Relaxed structures from a DFT study of interstitial H near the interface of SiO2 on Si0.5Ge0.5(001) strained to Si

They can include metastable forms and reference structures, such as a clean host or a free molecule. Learned potentials proposed many of the starting structures, and made any amorphous part.

A periodic cell (Ge44H7O69Si89, charge +1), relaxed in r2SCAN:
209
Lattice="10.8886 0 0 0 10.8886 0 0.5626 0.159 30.5215" pbc="T T T"
O 2.856 8.147 0.146
O 8.371 2.655 0.255
Si 4.387 4.129 0.633
Si 1.686 7.07 0.593
Si 3.925 9.311 0.63
Si 1.302 1.233 0.706
Si 9.126 9.088 0.745
Si 7.275 1.529 0.765
Si 9.439 3.768 0.845
Si 7.487 7.336 0.757
Si 2.79 5.38 1.871
Ge 5.61 8.218 1.943
Ge 5.71 2.785 2.05
Si 8.299 5.484 1.992
Ge 0.126 8.217 1.961
Si 2.796 10.87 2.001
Si 8.269 10.807 2.117
Ge 0.093 2.619 2.184
Ge 4.192 6.755 3.304
Ge 4.202 1.379 3.357
Si 1.519 4.074 3.397
Ge 9.697 6.782 3.426
Si 1.474 9.544 3.425
Si 7.006 4.151 3.47
Si 6.865 9.544 3.483
Ge 9.604 1.252 3.562
Si 2.86 8.168 4.736
Si 2.875 2.758 4.788
Ge 0.154 5.388 4.848
Ge 5.541 5.426 4.827
Si 8.291 8.184 4.791
Si 8.306 2.756 4.852
Ge 0.131 10.797 4.928
Ge 5.515 10.889 4.867
Ge 1.532 1.375 6.219
Ge 6.944 1.389 6.242
Si 4.178 4.08 6.234
Ge 1.551 6.812 6.208
Ge 6.957 6.817 6.217
Si 4.135 9.503 6.212
Si 9.646 4.061 6.254
Si 9.593 9.479 6.27
Si 2.85 5.419 7.636
Si 8.282 5.403 7.614
Ge 5.556 8.206 7.624
Ge 11.021 8.164 7.635
Si 2.821 10.848 7.621
Si 8.269 10.862 7.638
Ge 0.143 2.737 7.658
Ge 5.568 2.77 7.651
Ge 4.16 1.358 9.007
Si 1.527 4.08 9.046
Ge 9.629 6.765 9.023
Si 1.49 9.526 9.039
Si 6.922 9.547 9.041
Ge 9.615 1.347 9.058
Si 6.966 4.092 9.054
Ge 4.185 6.804 9.055
Si 2.867 2.745 10.437
Ge 11.011 5.379 10.444
Si 2.835 8.209 10.441
Si 8.272 8.169 10.378
Ge 5.531 10.895 10.438
Si 8.29 2.757 10.465
Ge 5.583 5.411 10.468
Ge 11.004 10.841 10.467
Ge 1.534 1.365 11.843
Ge 1.52 6.777 11.829
Si 9.563 9.484 11.796
Si 4.145 9.579 11.843
Ge 6.897 1.404 11.864
Si 4.2 4.065 11.866
Si 9.644 4.069 11.881
Ge 6.987 6.813 11.856
Si 2.885 5.412 13.244
Ge 10.915 8.106 13.174
Ge 5.565 8.252 13.176
Si 8.21 10.818 13.166
Ge 11.051 2.734 13.263
Si 8.319 5.419 13.281
Si 2.834 10.893 13.308
Ge 5.548 2.788 13.374
Ge 9.581 1.264 14.511
Si 1.385 9.463 14.505
Ge 4.243 6.866 14.597
Si 6.903 9.534 14.644
Si 1.578 4.078 14.652
Si 7 4.153 14.742
Ge 4.137 1.395 14.826
Ge 9.628 6.776 14.753
Si 2.707 8.156 15.895
Si 10.912 10.738 15.866
Si 8.358 2.676 15.978
Ge 11.112 5.382 16.093
Ge 5.776 5.716 16.102
Si 8.279 8.269 16.059
Si 3.012 3.01 16.226
Ge 5.66 10.905 16.173
O 1.096 0.874 16.574
Si 3.839 9.744 17.14
Si 10.077 3.603 17.259
Si 4.217 4.619 17.373
Si 1.799 6.585 17.4
Si 9.432 9.772 17.388
Si 7.323 1.192 17.457
Si 0.806 1.992 17.718
O 2.296 2.655 17.717
Ge 7.005 7.139 17.735
O 3.067 5.678 17.915
O 8.394 10.934 17.948
H 3.048 10.576 18.08
H 4.15 8.619 18.253
H 9.667 3.993 18.62
O 5.014 4.003 18.652
O 1.104 7.233 18.719
O 9.97 8.959 18.709
O 6.783 2.017 18.753
O 11.228 1.189 19.041
Si 5.525 8.421 19.038
Si 6.316 3.425 19.408
O 7.558 4.481 19.42
O 9.604 6.421 19.51
Si 10.638 7.686 19.471
Si 8.029 6.02 19.691
O 5.781 9.89 19.677
O 4.983 7.426 20.194
Si 10.949 1.263 20.633
O 5.859 3.15 20.913
O 11.066 8.169 20.949
O 9.358 1.221 20.989
O 0.704 2.647 21.128
Si 5.611 10.458 21.218
O 4.636 0.84 21.304
O 7.709 6.33 21.259
O 0.721 10.809 21.268
O 3.273 3.03 21.539
O 7.061 10.906 21.712
Si 4.722 2.395 21.775
Si 4.649 7.675 21.782
O 1.599 5.019 21.903
Si 10.942 9.472 21.907
O 3.109 7.28 22.025
Si 8.596 0.287 22.086
Si 1.782 3.396 22.064
O 4.96 9.241 22.069
O 9.357 9.747 22.126
O 5.6 6.751 22.684
Si 2.354 6.097 22.846
Si 7.091 6.124 22.757
O 7.035 4.562 23.19
O 5.235 2.551 23.299
O 0.775 9.194 23.309
O 8.669 0.992 23.524
O 1.484 2.862 23.553
O 3.484 5.248 23.631
O 1.372 6.737 23.943
O 7.901 6.968 23.865
Si 6.23 3.516 24.151
H 1.928 3.248 24.317
Si 0.733 8.111 24.505
O 10.122 7.786 24.938
Si 8.089 1.204 25.013
O 7.209 2.564 25.007
O 5.357 4.392 25.191
Si 3.922 5.121 25.177
Si 8.667 7.223 25.271
O 7.201 10.788 25.426
O 2.756 4.186 25.814
O 1.527 8.702 25.756
O 4.019 6.574 25.859
O 9.351 1.421 25.997
O 8.752 5.8 26.049
O 7.965 8.353 26.198
O 5.448 8.815 26.199
Si 6.889 9.543 26.43
H 2.92 10.668 26.514
O 0.784 2.656 26.658
Si 4.564 7.657 26.938
Si 2.221 9.473 26.996
Si 10.178 2.209 27.137
Si 2.054 3.54 27.122
O 9.385 3.584 27.493
Si 8.996 5.162 27.52
O 3.3 8.409 27.616
O 3.147 2.6 27.843
O 5.303 4.154 27.927
O 6.919 10.161 27.931
O 5.456 6.831 28.016
O 1.645 4.752 28.096
O 1.101 9.924 28.076
O 10.207 6.013 28.212
O 5.41 1.452 28.253
O 10.357 1.157 28.362
O 7.63 5.322 28.36
Si 4.593 2.817 28.527
Si 6.044 5.439 28.607
Si 6.169 0.225 29.003
Si 0.606 5.513 29.068
Si 11.022 10.745 29.081
O 9.906 9.731 29.69
O 1.424 6.711 29.784
H 7.744 7.269 29.848
O 5.097 10.214 29.823
O 7.258 0.9 29.981
O 4.437 3.117 30.114
O 10.933 4.452 30.139
H 2.427 2.297 30.228
O 5.754 5.38 30.209
O 0.943 0.323 30.396

A periodic cell (Ge44H7O69Si89, charge -1), relaxed in r2SCAN:
209
Lattice="10.8886 0 0 0 10.8886 0 0.5626 0.159 30.5215" pbc="T T T"
O 2.875 8.137 0.124
O 8.392 2.65 0.238
Si 4.421 4.14 0.638
Si 1.7 7.065 0.577
Si 3.942 9.301 0.618
Si 1.329 1.229 0.71
Si 7.516 7.333 0.737
Si 9.148 9.096 0.724
Si 7.292 1.533 0.759
Si 9.464 3.765 0.82
Si 2.81 5.377 1.859
Ge 0.147 8.217 1.944
Ge 5.633 8.206 1.924
Si 8.329 5.478 1.974
Si 2.819 10.855 1.995
Ge 5.739 2.787 2.051
Si 8.287 10.803 2.104
Ge 0.113 2.617 2.17
Ge 4.233 1.364 3.347
Ge 4.221 6.74 3.292
Si 1.549 4.06 3.385
Ge 9.729 6.77 3.41
Si 1.502 9.526 3.419
Ge 9.631 1.239 3.547
Si 7.046 4.142 3.464
Si 6.892 9.527 3.468
Si 2.889 8.146 4.727
Si 2.901 2.737 4.776
Si 8.336 2.737 4.845
Ge 0.185 5.373 4.836
Ge 5.572 5.407 4.818
Si 8.319 8.164 4.777
Ge 0.157 10.781 4.915
Ge 5.546 10.87 4.856
Ge 1.564 1.351 6.209
Ge 6.979 1.363 6.234
Si 9.682 4.036 6.241
Si 4.212 4.051 6.222
Ge 1.586 6.786 6.202
Ge 6.992 6.793 6.207
Si 4.171 9.476 6.199
Si 9.626 9.452 6.257
Ge 0.175 2.71 7.649
Ge 5.598 2.736 7.645
Si 2.887 5.387 7.627
Si 8.315 5.371 7.601
Ge 0.162 8.133 7.628
Ge 5.592 8.177 7.614
Si 2.854 10.814 7.604
Si 8.305 10.831 7.629
Ge 4.196 1.307 8.994
Ge 9.654 1.311 9.048
Si 1.565 4.043 9.037
Si 7.002 4.058 9.042
Ge 9.665 6.723 9.013
Ge 4.227 6.768 9.043
Si 1.532 9.489 9.028
Si 6.966 9.506 9.033
Si 2.903 2.695 10.419
Ge 11.049 5.342 10.438
Si 8.313 8.122 10.374
Si 2.874 8.166 10.433
Ge 5.563 10.838 10.428
Si 8.32 2.712 10.453
Ge 5.625 5.378 10.459
Ge 11.048 10.803 10.455
Ge 1.585 1.312 11.839
Ge 6.923 1.352 11.844
Si 4.239 4.013 11.835
Ge 1.56 6.74 11.824
Si 9.621 9.433 11.782
Si 4.189 9.516 11.85
Si 9.676 4.026 11.866
Ge 7.025 6.774 11.862
Si 8.228 10.742 13.124
Ge 11.084 2.68 13.24
Si 2.928 5.354 13.215
Ge 10.977 8.076 13.188
Ge 5.597 8.187 13.209
Ge 5.577 2.74 13.346
Si 8.362 5.371 13.279
Si 2.889 10.841 13.312
Ge 9.613 1.181 14.445
Si 1.485 9.391 14.543
Si 1.617 4.023 14.626
Ge 4.309 6.726 14.609
Si 7.019 4.094 14.717
Ge 9.656 6.756 14.747
Si 6.983 9.463 14.652
Ge 4.208 1.336 14.818
Si 10.922 10.664 15.825
Si 8.392 2.602 15.903
Si 2.832 8.059 15.907
Ge 11.145 5.343 16.048
Ge 5.891 5.671 16.146
Si 8.224 8.11 16.118
Ge 5.694 10.819 16.141
Si 3.044 2.949 16.204
O 0.986 0.902 16.534
Si 10.048 3.603 17.207
Si 3.987 9.574 17.205
Si 4.264 4.557 17.348
Si 9.417 9.687 17.318
Si 7.347 1.14 17.398
Si 1.837 6.522 17.376
H 2.966 10.647 17.439
Si 0.769 2.005 17.694
O 2.279 2.619 17.672
Ge 6.664 7.365 17.799
O 3.078 5.58 17.892
O 8.439 10.899 17.891
H 9.544 4.026 18.525
O 6.868 2.026 18.683
O 4.98 3.905 18.667
O 1.106 7.144 18.697
O 10.051 8.966 18.652
O 11.229 1.225 19.047
Si 6.323 3.379 19.394
O 9.542 6.434 19.404
Si 10.624 7.645 19.402
Si 4.305 9.052 19.4
O 7.479 4.517 19.46
Si 7.922 6.11 19.574
O 5.442 10.153 19.886
H 3.031 9.431 20.085
O 4.715 7.64 20.177
Si 10.95 1.252 20.628
O 5.879 2.969 20.891
O 11.025 8.13 20.903
O 9.36 1.21 21.002
O 0.71 2.616 21.185
O 7.754 6.41 21.206
O 0.711 10.782 21.244
O 3.296 3.082 21.523
Si 5.544 10.491 21.462
O 4.573 0.83 21.83
Si 4.602 7.683 21.799
O 7.059 10.907 21.79
Si 4.722 2.435 21.874
Si 10.939 9.431 21.856
O 1.586 5.009 21.962
Si 8.603 0.278 22.1
Si 1.804 3.387 22.077
O 3.071 7.314 22.181
O 9.369 9.741 22.153
O 5.04 9.178 22.291
O 5.56 6.622 22.542
Si 7.109 6.169 22.661
Si 2.331 6.085 22.915
O 7.165 4.618 23.17
O 0.803 9.134 23.249
O 5.202 2.806 23.372
O 8.702 1.005 23.538
O 1.571 2.835 23.58
O 3.472 5.233 23.686
O 7.806 7.055 23.836
O 1.321 6.677 24.026
Si 6.312 3.66 24.164
H 2.093 3.206 24.299
Si 0.705 8.101 24.477
O 10.07 7.846 24.878
Si 8.095 1.251 25.002
O 7.244 2.632 24.998
O 5.497 4.593 25.218
Si 3.985 5.16 25.202
Si 8.619 7.277 25.212
O 7.177 10.854 25.433
O 1.472 8.712 25.745
O 2.9 4.143 25.868
O 3.976 6.623 25.875
O 9.351 1.444 26.007
O 8.744 5.858 26.009
O 7.944 8.399 26.176
O 5.43 8.861 26.214
Si 6.876 9.589 26.414
H 2.888 10.687 26.439
O 0.803 2.683 26.641
Si 4.542 7.702 26.941
Si 2.19 9.504 26.951
Si 10.191 2.25 27.121
Si 2.079 3.552 27.123
O 9.4 3.636 27.448
Si 8.987 5.209 27.473
O 3.275 8.465 27.607
O 3.111 2.601 27.923
O 5.269 4.167 27.927
O 6.928 10.187 27.925
O 1.632 4.797 28.041
O 5.423 6.856 28.02
O 1.088 9.98 28.039
O 5.403 1.463 28.246
O 10.189 6.047 28.202
O 7.607 5.343 28.301
O 10.367 1.218 28.367
Si 4.585 2.823 28.544
Si 6.027 5.458 28.586
Si 6.171 0.241 28.997
Si 0.598 5.531 29.038
Si 11.025 10.789 29.065
O 9.915 9.766 29.672
O 1.424 6.714 29.769
H 7.779 7.259 29.828
O 5.106 10.218 29.813
O 7.257 0.92 29.972
O 4.479 3.111 30.133
O 10.941 4.445 30.095
H 2.474 2.296 30.249
O 5.775 5.386 30.194
O 0.964 0.342 30.375

A periodic cell (Ge44H7O69Si89, charge +1), relaxed in r2SCAN:
209
Lattice="10.8886 0 0 0 10.8886 0 0.5626 0.159 30.5215" pbc="T T T"
O 2.85 8.145 0.148
O 8.366 2.654 0.26
Si 4.384 4.13 0.638
Si 1.68 7.069 0.593
Si 3.92 9.309 0.633
Si 1.298 1.229 0.711
Si 9.122 9.087 0.748
Si 7.271 1.529 0.768
Si 9.435 3.767 0.847
Si 7.484 7.334 0.759
Si 2.786 5.38 1.874
Ge 5.606 8.217 1.944
Si 8.296 5.483 1.996
Ge 0.123 8.218 1.964
Si 2.793 10.867 2.005
Ge 5.708 2.786 2.054
Si 8.266 10.807 2.12
Ge 0.091 2.62 2.186
Ge 4.19 6.754 3.306
Ge 4.201 1.378 3.359
Si 1.518 4.073 3.399
Ge 9.695 6.781 3.428
Si 1.472 9.542 3.429
Si 7.006 4.15 3.474
Si 6.863 9.542 3.484
Ge 9.604 1.251 3.563
Si 2.86 8.166 4.739
Si 2.874 2.757 4.789
Ge 5.54 5.425 4.83
Si 8.291 8.183 4.793
Si 8.307 2.755 4.855
Ge 0.154 5.387 4.85
Ge 0.13 10.797 4.931
Ge 5.515 10.889 4.868
Ge 1.533 1.375 6.222
Ge 6.946 1.387 6.243
Si 4.178 4.078 6.236
Ge 1.552 6.809 6.21
Ge 6.958 6.817 6.22
Si 4.138 9.503 6.213
Si 9.648 4.06 6.256
Si 9.594 9.477 6.272
Si 2.851 5.416 7.638
Si 8.284 5.403 7.616
Ge 5.56 8.208 7.626
Ge 11.022 8.162 7.637
Si 2.825 10.847 7.621
Si 8.272 10.861 7.639
Ge 0.146 2.738 7.661
Ge 5.571 2.769 7.653
Ge 4.165 1.355 9.007
Ge 9.633 6.762 9.027
Si 1.496 9.523 9.038
Si 6.93 9.544 9.045
Ge 9.617 1.348 9.058
Si 1.53 4.078 9.051
Si 6.968 4.094 9.055
Ge 4.186 6.806 9.052
Si 2.874 2.743 10.438
Si 2.833 8.202 10.445
Si 8.28 8.167 10.385
Ge 5.536 10.891 10.438
Si 8.293 2.759 10.466
Ge 5.586 5.42 10.464
Ge 11.015 5.38 10.451
Ge 11.011 10.842 10.461
Ge 1.541 1.359 11.841
Ge 1.52 6.777 11.845
Si 9.585 9.479 11.796
Si 4.152 9.57 11.841
Ge 6.897 1.405 11.861
Si 4.202 4.078 11.857
Si 9.645 4.07 11.884
Ge 6.989 6.815 11.863
Si 8.227 10.821 13.146
Ge 10.925 8.109 13.202
Ge 5.558 8.244 13.189
Ge 11.059 2.731 13.256
Si 2.89 5.41 13.254
Si 8.32 5.421 13.287
Si 2.834 10.872 13.3
Ge 5.555 2.809 13.358
Ge 9.604 1.249 14.498
Si 1.413 9.451 14.54
Ge 4.271 6.831 14.623
Si 6.937 9.522 14.629
Si 1.569 4.076 14.657
Si 7 4.159 14.749
Ge 4.098 1.435 14.782
Ge 9.607 6.788 14.773
Si 8.403 2.694 15.947
Si 2.723 8.107 15.91
Si 10.922 10.729 15.872
Ge 5.796 0.232 15.992
Ge 11.09 5.375 16.089
Ge 5.804 5.709 16.143
Si 8.246 8.257 16.109
Si 2.998 3.011 16.233
O 1.081 0.889 16.575
H 4.835 10.25 17.09
Si 10.085 3.604 17.28
Si 4.218 4.603 17.379
Si 1.781 6.542 17.402
Si 9.439 9.766 17.393
Si 7.397 1.241 17.461
Si 3.639 9.332 17.604
Si 0.806 1.988 17.739
O 2.298 2.644 17.726
Ge 6.916 7.197 17.788
O 3.048 5.638 17.919
O 8.422 10.953 17.948
H 2.759 10.344 18.243
H 9.62 3.994 18.622
O 6.817 2.039 18.744
O 4.995 3.97 18.66
O 1.09 7.208 18.715
O 9.992 8.969 18.713
Si 5.287 8.464 18.984
O 11.227 1.174 19.052
Si 6.312 3.43 19.418
O 7.529 4.508 19.424
O 9.573 6.432 19.488
Si 10.627 7.676 19.471
Si 7.991 6.054 19.691
O 5.81 9.85 19.705
O 4.847 7.424 20.163
Si 10.947 1.234 20.647
O 5.861 3.12 20.915
O 9.355 1.183 20.997
O 11.06 8.143 20.951
O 0.7 2.615 21.147
Si 5.618 10.415 21.229
O 4.647 0.808 21.317
O 7.708 6.346 21.268
O 0.725 10.778 21.272
O 3.274 2.999 21.537
Si 4.724 2.362 21.778
Si 4.596 7.655 21.761
O 7.06 10.872 21.755
O 1.591 4.985 21.916
Si 10.948 9.442 21.917
Si 8.597 0.255 22.106
Si 1.788 3.365 22.075
O 3.059 7.276 22.063
O 4.944 9.208 22.081
O 9.367 9.72 22.152
O 5.551 6.701 22.631
Si 7.052 6.117 22.747
Si 2.328 6.071 22.866
O 7.025 4.551 23.177
O 5.231 2.537 23.304
O 0.795 9.156 23.311
O 8.685 0.976 23.537
O 1.503 2.826 23.566
O 3.468 5.227 23.642
O 7.814 6.968 23.886
O 1.333 6.686 23.969
Si 6.228 3.508 24.145
H 1.952 3.215 24.325
Si 0.701 8.073 24.506
O 10.068 7.781 24.882
Si 8.088 1.198 25.017
O 7.212 2.56 25
O 5.36 4.386 25.189
Si 3.922 5.11 25.182
Si 8.626 7.218 25.265
O 7.194 10.785 25.431
O 2.764 4.172 25.828
O 1.461 8.647 25.788
O 4.018 6.566 25.86
O 9.342 1.415 26.012
O 8.739 5.798 26.048
O 7.952 8.349 26.213
O 5.436 8.816 26.206
Si 6.878 9.542 26.435
H 2.876 10.633 26.457
O 0.776 2.656 26.665
Si 4.553 7.655 26.937
Si 2.19 9.45 26.985
Si 10.17 2.209 27.146
Si 2.046 3.537 27.13
O 9.377 3.586 27.497
Si 8.984 5.163 27.519
O 3.283 8.404 27.61
O 3.13 2.595 27.865
O 5.285 4.155 27.933
O 6.91 10.162 27.936
O 5.443 6.833 28.022
O 1.634 4.757 28.096
O 1.099 9.929 28.084
O 10.194 6.014 28.215
O 5.402 1.454 28.259
O 10.353 1.163 28.376
O 7.617 5.321 28.36
Si 4.581 2.817 28.536
Si 6.032 5.441 28.609
Si 6.161 0.227 29.007
Si 0.595 5.516 29.068
Si 11.017 10.746 29.087
O 9.9 9.73 29.693
O 1.413 6.712 29.787
O 5.089 10.216 29.829
H 7.744 7.263 29.851
O 7.25 0.901 29.986
O 4.434 3.114 30.124
O 10.927 4.453 30.14
H 2.426 2.288 30.23
O 5.748 5.381 30.213
O 0.934 0.319 30.407

A periodic cell (Ge44H7O69Si89, charge +1), relaxed in HSE06:
209
Lattice="10.8886 0 0 0 10.8886 0 0.5626 0.159 30.5215" pbc="T T T"
O 2.873 8.146 0.165
O 8.378 2.663 0.28
Si 4.402 4.147 0.639
Si 1.704 7.071 0.607
Si 3.94 9.309 0.649
Si 1.318 1.22 0.715
Si 7.285 1.535 0.778
Si 7.509 7.34 0.781
Si 9.145 9.097 0.757
Si 9.449 3.772 0.865
Si 2.812 5.391 1.887
Si 8.312 5.487 2.014
Ge 0.14 8.22 1.972
Ge 5.627 8.219 1.958
Si 2.801 10.859 2.018
Ge 5.716 2.789 2.057
Si 8.28 10.812 2.126
Ge 0.114 2.619 2.189
Ge 4.208 6.761 3.321
Ge 4.209 1.381 3.364
Si 1.539 4.077 3.402
Ge 9.711 6.787 3.439
Si 1.485 9.54 3.443
Si 7.016 4.153 3.481
Si 6.881 9.548 3.493
Ge 9.619 1.256 3.568
Si 2.874 8.17 4.749
Si 2.888 2.762 4.795
Ge 5.554 5.428 4.839
Si 8.305 8.19 4.799
Si 8.318 2.761 4.857
Ge 0.172 5.389 4.854
Ge 0.141 10.8 4.937
Ge 5.526 10.893 4.872
Ge 1.545 1.379 6.225
Ge 6.958 1.391 6.247
Si 4.189 4.083 6.242
Ge 1.567 6.811 6.217
Ge 6.972 6.821 6.224
Si 4.147 9.508 6.22
Si 9.659 4.065 6.257
Si 9.603 9.482 6.279
Si 2.864 5.42 7.644
Si 8.297 5.405 7.617
Ge 0.144 8.167 7.638
Ge 5.569 8.211 7.628
Si 2.835 10.851 7.626
Si 8.281 10.865 7.644
Ge 0.154 2.741 7.662
Ge 5.582 2.774 7.654
Ge 4.173 1.363 9.009
Si 1.539 4.082 9.05
Ge 9.641 6.768 9.026
Si 1.504 9.529 9.04
Si 6.935 9.551 9.045
Ge 9.625 1.352 9.062
Si 6.981 4.096 9.055
Ge 4.197 6.809 9.059
Si 2.879 2.75 10.438
Ge 11.024 5.384 10.445
Si 2.845 8.214 10.443
Si 8.283 8.174 10.377
Ge 5.544 10.899 10.44
Si 8.3 2.762 10.467
Ge 5.597 5.414 10.467
Ge 11.017 10.844 10.466
Ge 1.548 1.367 11.842
Ge 1.532 6.782 11.833
Si 9.575 9.488 11.793
Si 4.152 9.586 11.841
Ge 6.908 1.409 11.868
Si 4.211 4.068 11.863
Si 9.653 4.076 11.878
Ge 6.999 6.818 11.856
Si 2.901 5.415 13.24
Ge 10.925 8.114 13.174
Ge 5.571 8.257 13.169
Si 8.223 10.818 13.162
Ge 11.061 2.739 13.255
Si 8.329 5.422 13.277
Si 2.846 10.895 13.308
Ge 5.553 2.791 13.373
Ge 9.595 1.269 14.502
Si 1.397 9.471 14.507
Si 1.59 4.081 14.641
Ge 4.252 6.872 14.595
Si 6.912 9.537 14.635
Si 7.007 4.159 14.734
Ge 9.634 6.783 14.749
Ge 4.143 1.397 14.828
Si 2.716 8.16 15.894
Si 10.921 10.745 15.862
Si 8.367 2.681 15.959
Ge 11.124 5.388 16.073
Ge 5.786 5.723 16.097
Si 8.276 8.269 16.053
Si 3.01 3.013 16.221
Ge 5.676 10.908 16.164
O 1.093 0.868 16.596
Si 3.856 9.744 17.139
Si 10.081 3.613 17.234
Si 7.337 1.202 17.442
Si 4.22 4.622 17.36
Si 1.805 6.586 17.392
Si 9.432 9.774 17.368
Si 0.804 2.006 17.718
O 2.291 2.666 17.706
Ge 7.007 7.143 17.735
O 3.073 5.681 17.901
O 8.405 10.942 17.927
H 3.064 10.586 18.066
H 4.135 8.625 18.264
O 5.024 4.006 18.631
H 9.657 4.018 18.586
O 6.798 2.034 18.731
O 1.1 7.228 18.705
O 9.975 8.953 18.677
Si 5.522 8.435 19.035
O 11.221 1.236 19.054
Si 6.32 3.431 19.395
O 7.557 4.49 19.423
O 9.604 6.433 19.511
Si 10.64 7.693 19.456
Si 8.034 6.025 19.697
O 5.78 9.899 19.677
O 4.984 7.443 20.19
Si 10.946 1.289 20.644
O 5.847 3.147 20.892
O 11.072 8.196 20.923
O 9.358 1.241 21.006
O 0.698 2.665 21.153
Si 5.614 10.464 21.216
O 4.638 0.842 21.304
O 7.722 6.33 21.264
O 0.72 10.83 21.26
O 3.27 3.029 21.548
O 7.065 10.909 21.705
Si 4.721 2.396 21.767
Si 4.658 7.684 21.779
O 1.61 5.027 21.919
Si 10.945 9.489 21.889
O 3.123 7.283 22.025
Si 8.597 0.292 22.087
Si 1.786 3.406 22.081
O 4.965 9.249 22.068
O 9.361 9.757 22.107
O 5.617 6.768 22.675
Si 7.1 6.132 22.76
Si 2.363 6.112 22.853
O 7.027 4.573 23.195
O 5.244 2.555 23.284
O 0.775 9.209 23.288
O 8.665 0.976 23.532
O 1.494 2.875 23.569
O 3.487 5.268 23.645
O 1.378 6.763 23.938
O 7.909 6.967 23.873
Si 6.227 3.518 24.145
H 1.931 3.265 24.331
Si 0.735 8.136 24.492
O 10.126 7.812 24.924
Si 8.091 1.211 25.017
O 7.21 2.567 24.992
O 5.346 4.374 25.19
Si 3.925 5.125 25.186
Si 8.679 7.241 25.272
O 7.205 10.804 25.45
O 1.526 8.736 25.738
O 2.75 4.206 25.823
O 4.045 6.573 25.867
O 9.355 1.446 25.991
O 8.784 5.827 26.06
O 7.973 8.371 26.193
O 5.46 8.819 26.219
Si 6.895 9.554 26.444
H 2.928 10.681 26.521
O 0.793 2.662 26.671
Si 4.571 7.661 26.945
Si 2.222 9.484 26.988
Si 10.184 2.22 27.138
Si 2.059 3.55 27.131
O 9.399 3.599 27.492
Si 9.014 5.178 27.525
O 3.295 8.411 27.599
O 3.163 2.62 27.844
O 5.331 4.156 27.938
O 6.917 10.172 27.945
O 5.452 6.833 28.03
O 1.644 4.75 28.113
O 1.102 9.929 28.07
O 10.221 6.018 28.231
O 5.409 1.46 28.285
O 10.357 1.155 28.351
O 7.641 5.345 28.353
Si 4.603 2.833 28.539
Si 6.058 5.448 28.614
Si 6.175 0.234 29.023
Si 0.616 5.516 29.087
Si 11.028 10.75 29.076
O 9.923 9.738 29.703
O 1.444 6.701 29.804
H 7.772 7.261 29.875
O 5.114 10.222 29.852
O 7.266 0.91 29.995
O 4.43 3.152 30.117
O 10.935 4.465 30.16
O 5.779 5.386 30.215
H 2.487 2.271 30.253
O 0.955 0.338 30.381
